Formula; Space group; Case; Theory; Remark; Result
aluminum and vanadium co-doped tetragonal-phase ZrO2 (P42/nmc), at 3.12% and 3.12% of cation sites, respectively; -; stress-free, one quasi-random Zr30AlVO64 cell; HSE06 on r2SCAN+rVV10 geometries; not checked against measurements; "ΔE_HOMO relative to the polar Pca2_1 phase, aligned at the anions -0.16 eV; conduction-band-minimum shift from the polar Pca21 phase's value, anion-aligned 0.53 eV"
non-crystalline In–Ga–Zn oxide with [In]:[Ga]:[Zn] = 2:3:1; -; "O atom (bonded to 1 In and 2 Ga; 2.81 Å from the defect) at an O vacancy holding two H (charge 0; as two H on metals; the missing O was bonded to 1 In and 2 Ga; nearest metals Ga at 1.8 Å, In at 2.2 Å, Ga at 2.4 Å, Ga at 3.4 Å and Ga at 3.8 Å)"; HSE06 on r2SCAN geometries; "such values missed their lab check; a learned potential made the glass"; ¹⁷O quadrupolar coupling constant C_Q 5.38 MHz
thermal ALD of CuAl on Al/Cu-terminated η2-CuAl(001) (axes b < c < a) from Cu(hfac)(vtms), then AlH3(N(CH3)3); -; doses: 10 Pa for 2 s then 100 Pa for 10 s, with 5 s purges, hfac: hexafluoroacetylacetonate, vtms: vinyltrimethylsilane, SiC5H12; a mean-field microkinetic model on RPBE//rev-vdW-DF2 (worse than guessing on published processes); "this model missed its lab check; the precursor already loosens a ligand as it lands; the model has no sink for the precursor's carbon, so any that stays limits growth; some by-products' volatility is assumed; saturation is unsure, as dense layers rebuild the surface; the cycles deposit an excess of the co-reactant's metal, with solid Al2O3 favoured; the co-reactant alone keeps depositing its own metal"; "net GPC (Al, 100 °C) 1300 atoms/nm²; net GPC (Cu, 100 °C) 0.00 atoms/nm²; net GPC (Al, 200 °C) 130000 atoms/nm²; net GPC (Cu, 200 °C) 0.00 atoms/nm²"
S occupying Ir sites at the coincidence-lattice interface of IrAl(110) against Ta-terminated TaN(0001) (WC structure); -; substituting on the most open Ir site, one solute atom per 1.14 nm², matched at 9:16 surface cells, rotated by 5.9°, TaN strained by -0.4% and -4.2%; r2SCAN meta-GGA; "not checked against measurements; an idealized interface, with no sites tried inside the TaN"; energy of the segregated solute minus that of the solute on a substitutional site in bulk IrAl -1.93 eV
(0001)-oriented hexagonal La2O3 with a hydroxylated surface (OH coverage: 10.0 nm⁻²); -; "band of the O-H stretch of weakly hydrogen-bonded OH bonded to three La (the lower in wavenumber of 2 such; one mode per cell) at the reacting site before the step O-HfCl3* + H2O → O-HfCl2(OH)* + HCl (earlier: HfCl4 binds at O-H and loses Cl as HCl), 1.2 nm² cell"; rev-vdW-DF2; "not checked against measurements; one of several forms of this termination"; infrared intensity per cell for polarization perpendicular to the surface 30 km/mol
wet chemical oxidation of the Si-Si bond in silicon (cluster model Si(SiH3)3-SiH3) by aqueous ClO⁻; -; 3 further explicit waters, etchant at 1 mol/L, multistep oxidation; LC-ωPBE-D3(BJ)/SMD//B3LYP-D4; "this method missed its lab check; only the oxidant's O transfer was searched, and its Cl transfer may be much faster"; "Gibbs energy of activation at 25 °C taken as the largest increase from the reactants or any preceding minimum 74.1 kJ mol⁻¹; lg(k/s⁻¹) per bond from Eyring theory at 25 °C and c(etchant) = 1 mol/L -0.2"
hydroxylated monoclinic HfO2(-111), with 2.3 terminal OH and 2.3 bridging OH per nm²; -; "band of the antisymmetric Si-C stretch of CH3 bonded to Si (mixed with the rock of CH3 bonded to Si; 2 modes per cell) at the reacting site after the step O-H* + SiMe3(NMe2) → O-SiMe3* + HNMe2, 1.3 nm² cell"; r2SCAN+rVV10; "not checked against measurements; the product may have lower forms"; infrared intensity per cell for polarization perpendicular to the surface 0.4 km/mol
tantalum trialuminide; I4/mmm, #139; D022 structure, in shear on (001) along [110], other stresses relaxed; r2SCAN meta-GGA; past the first instability in r2SCAN; frequency of the softest non-translational phonon mode in a small supercell under 21% shear strain (negative values denote imaginary modes) -1.27 THz
gaseous Co(MeCp)(chd); -; name: (1,3-cyclohexadiene)(methylcyclopentadienyl)cobalt; ωB97X-D3(BJ); -; "shortest centre–ligand Co–C bond distance 1.961 Å; max. central atom-ligand distance d(Co-C) 2.098 Å; MeCp-Co-chd angle 176 degrees"
monoclinic ZrO2(001) hydroxylated to 7.5 bridged OH groups/nm²; -; "N atom (in C9H24N3Zr; bonded to 2 C and Zr; one of 2 alike) of the adsorbed product of the step O-H* + Zr(NEtMe)4 → O-Zr(NEtMe)3* + HNEtMe, coverage 0.93 per nm²"; HSE06 ΔSCF on r2SCAN+rVV10 geometries; "not checked against measurements; the product may have lower forms"; shift in nitrogen 1s binding energy from that of nitrogen bonded to 2 C and Zr in gaseous tetrakis(ethylmethylamino)zirconium -0.34 eV
Ge(100)-(2×1) with Cl-saturated dimers (1 Cl on each dimer Ge); -; recoil ejection of GeCl from the surface, kick 50° from the outward normal at a random open azimuth to the group GeCl as a whole, which has 3 Ge-Ge bonds to the surface and whose Ge lies 2.03 Å below the highest atom, 1.28 nm² cell at 0 K, one trajectory after a recoil of 10.4 eV; r2SCAN molecular dynamics; -; "normal kinetic energy of GeCl at 148.96 fs 2.52 eV; normal kinetic energy of GeCl at 174.03 fs 1.95 eV; normal kinetic energy of GeCl at 203.47 fs 1.27 eV; normal kinetic energy of GeCl at 243.37 fs 0.75 eV; normal kinetic energy of GeCl at 288.73 fs 0.62 eV"
2H-WSe2; P63/mmc; N on Se's site next to a vacancy of Se, 2H polytype, at the measured lattice, charge 0, C1 but nearly C3v symmetry, local vibrational mode: the 3rd highest of 3; r2SCAN meta-GGA; -; "proportion of the vibrational mode's kinetic energy localised on the nitrogen of the defect 0.83; fraction of the mode's kinetic energy on a W atom 1.95 Å from the defect's N atom (larger fraction of 2 such atoms) 0.06; lower of the kinetic energy distribution (KED) fractions for the 2 tungsten atoms 1.95 Å from the defect's nitrogen 0.06; kinetic energy fraction of the mode localized on a W neighbor at 1.94 Å from the defect N 0.04; tilt of the defect N atom's oscillation direction away from the c-axis 4 °"
non-crystalline In–Ga–Zn oxide with [In]:[Ga]:[Zn] = 1:1:4; -; "O atom (bonded to 2 In and 1 Zn; to 2 In and 2 Zn without the defect; 3.05 Å from the defect) at interstitial H (charge -1; as a hydroxyl; nearest metals Zn at 2.5 Å, Zn at 2.5 Å, In at 2.7 Å, Zn at 2.7 Å and Zn at 2.8 Å)"; r2SCAN meta-GGA; "not checked against measurements; a learned potential made the glass; metals trap two of the electrons, and in HSE06 such forms are almost never as stable as charge +1; includes a lasting rearrangement of the glass; without the cell's charged background, about 0.2 eV higher per unit of positive charge; with the core hole its sign may differ"; "ΔE_B(O 1s, initial state) with respect to the pristine-film O average -0.75 eV; defect-induced initial-state shift in the O 1s binding energy of the same atom -0.67 eV"
one Br atom on free-standing 1H-MoS2 monolayer doped with one O on an upper-face S site; -; -; transition-state theory on r2SCAN+rVV10; "not checked against measurements; bonds of the sheet break open; new bonds form within the sheet; the atom probably desorbs more easily than it passes; rough, by a factor of ten or more; no tunnelling"; "log10 of the rate of crossing the barrier through the sheet in s⁻¹, from where it lands from above, 25 °C -132.0; log10 of the prefactor for crossing the barrier through the sheet in s⁻¹ (from where it lands from above, 25 °C) 11.0; log10 of the rate of crossing the barrier through the sheet in s⁻¹, from where it lands from above, 400 °C -52.3; log10 of the prefactor for crossing the barrier through the sheet in s⁻¹ (from where it lands from above, 400 °C) 11.0"
niobium trialuminide; I4/mmm, #139; Cl interstitial migration, in the slowest direction, along [001]; r2SCAN + harmonic transition-state theory; "not checked against measurements; most of the impurity would be trapped at vacancies, so a measured diffusivity would be lower"; "log10 diffusivity (m²/s, T = 100 °C) -21.8; log10 diffusivity (m²/s, T = 400 °C) -15.1; log10 diffusivity (m²/s, T = 800 °C) -12.0; diffusion E_a (local Arrhenius slope, 400 °C) 1.11 eV; log10 D_0 (D_0 in m²/s, T = 400 °C) -6.8"
corundum (aluminum(III) oxide); -; Re substituting for Al (ReAl), charge +2, spin 1, about C1 symmetry, nucleus: O with 1 Re at 1.90 Å and 3 Al at 1.90 to 2.11 Å, 1.9 Å from the atom with the most spin; r2SCAN on HSE06 geometries; in a test radical the isotropic part was over 25% off the all-electron value; "¹⁷O isotropic hyperfine coupling constant -5.23 MHz; anisotropic part b of the ¹⁷O hyperfine interaction (A∥ = a_iso + 2b) -6.16 MHz"